Computed values

1. Al$_{3}$In$_{4}$As$_{4}$Sb$_{3}$ (space group #8), neutral Al antisite on the As site (AlAs) (site 2 of 4), 42-atom host supercell: rMS-RPBEl (remark: doubtful: the moment doesn't fit the electron count, so bands are partly filled on this k-mesh) M$_{tot}$ per cell 1.022 Bohr magnetons, maximum local spin moment 0.065 Bohr magnetons
2. double perovskite Sr2AlTaO6 (space group Fm-3m), Pb substituting for Ta, 1 in 4: DFT-PBEsol (remark: doubtful) M$_{tot}$ per cell 0.232 Bohr magnetons, maximum local spin moment 0.020 Bohr magnetons
3. TiMg$_{6}$O$_{8}$ (space group #225), Ga atom occupying a Mg lattice site (GaMg), 4.17% Ga-doped: DFT-r2SCAN M$_{tot}$ per cell 1 Bohr magnetons, maximum local spin moment 0.311 Bohr magnetons
4. tetragonal SrTiO3 (space group I4/mcm), In substituting for Sr, 1 in 8: r2SCAN+D3(BJ) (remark: doubtful: the cell's symmetry or starting geometry may have kept it from a lower structure) M$_{tot}$ per cell 0.000 Bohr magnetons, maximum local spin moment 0.000 Bohr magnetons
5. BN (space group F-43m), Pt substituting for B, 1 in 27: mBJ M$_{tot}$ per cell 3 Bohr magnetons
6. LiFeW2O8 (space group C2/c), Sn substituting for Fe, 1 in 4: DFT-r2SCAN (remark: not the ground state) M$_{tot}$ per cell 14 Bohr magnetons, maximum local spin moment 3.920 Bohr magnetons
7. MnLiCsTe$_{2}$ (space group #119), neutral Mn vacancy (VMn), 45-atom host supercell: DFT-r2SCAN (remark: not the ground state) M$_{tot}$ per cell 38 Bohr magnetons, maximum local spin moment 4.519 Bohr magnetons
8. GaIn$_{5}$P$_{4}$As$_{2}$ (space group #156), neutral As self-interstitial (As$_\text{i}$), 36-atom host supercell: DFT-PBEsol (remark: doubtful) M$_{tot}$ per cell 0.333 Bohr magnetons, maximum local spin moment 0.046 Bohr magnetons